{"compound": "cubic ZrO2", "space_group": "Fm-3m", "method": "PBEsol", "D_calc [g/cm³]": 6.290, "average nearest-neighbor distance ⟨d_NN⟩ [angstrom]": 2.194, "unit-cell parameter a [angstrom]": 5.067, "average nearest-neighbor distance around Zr (CN = 6) [angstrom]": 2.194, "observed": "density = 6.09 g/cm³ (cubic, theoretical (fully dense)), a = 5.08 Å (fluorite)"}
{"compound": "Al6As4SbP", "space_group": "Cm", "method": "PBE", "D_calc [g/cm³]": 3.531, "average nearest-neighbor distance ⟨d_NN⟩ [angstrom]": 2.461, "unit-cell parameter a [angstrom]": 7.070, "lattice parameter b [angstrom]": 12.25, "cell length c [angstrom]": 7.068, "conventional-cell β [°]": 109.4}
{"compound": "Li4Zn4AsP3", "space_group": "P-43m", "method": "PBE", "D_calc [g/cm³]": 3.881, "average nearest-neighbor distance ⟨d_NN⟩ [angstrom]": 2.505, "unit-cell parameter a [angstrom]": 5.804, "average nearest-neighbor distance around P (CN = 8) [angstrom]": 2.503, "average nearest-neighbor distance around As (CN = 8) [angstrom]": 2.545}
{"compound": "MgGeTi2O6", "space_group": "R3", "method": "rev-vdW-DF2", "D_calc [g/cm³]": 4.334, "average nearest-neighbor distance ⟨d_NN⟩ [angstrom]": 1.939, "unit-cell parameter a [angstrom]": 5.175, "cell length c [angstrom]": 14.31, "average nearest-neighbor distance around Ge (CN = 3) [angstrom]": 2.207, "average nearest-neighbor distance around Mg (CN = 3) [angstrom]": 2.074}
{"compound": "Pd4Si3Ge", "space_group": "Pm", "method": "PBEsol", "D_calc [g/cm³]": 8.135, "average nearest-neighbor distance ⟨d_NN⟩ [angstrom]": 2.440, "unit-cell parameter a [angstrom]": 5.591, "lattice parameter b [angstrom]": 3.477, "cell length c [angstrom]": 6.117, "conventional-cell β [°]": 90.02}
{"compound": "CoSi", "space_group": "Pnma", "method": "PBEsol", "D_calc [g/cm³]": 6.418, "average nearest-neighbor distance ⟨d_NN⟩ [angstrom]": 2.256, "unit-cell parameter a [angstrom]": 5.270, "lattice parameter b [angstrom]": 2.873, "cell length c [angstrom]": 5.948, "average nearest-neighbor distance around Co (CN = 6) [angstrom]": 2.300, "observed": "CoSi (P213): density = 6.57 g/cm³"}
{"compound": "Cu4MnCdSn2S8", "space_group": "Amm2", "method": "PBE", "D_calc [g/cm³]": 4.471, "average nearest-neighbor distance ⟨d_NN⟩ [angstrom]": 2.361, "unit-cell parameter a [angstrom]": 7.878, "lattice parameter b [angstrom]": 7.876, "cell length c [angstrom]": 10.96, "average nearest-neighbor distance around Mn (CN = 4) [angstrom]": 2.422}
{"compound": "SnC3Si8", "space_group": "Cm", "method": "PBEsol", "D_calc [g/cm³]": 3.389, "average nearest-neighbor distance ⟨d_NN⟩ [angstrom]": 1.939, "unit-cell parameter a [angstrom]": 6.090, "lattice parameter b [angstrom]": 10.51, "cell length c [angstrom]": 6.138, "conventional-cell β [°]": 108.9}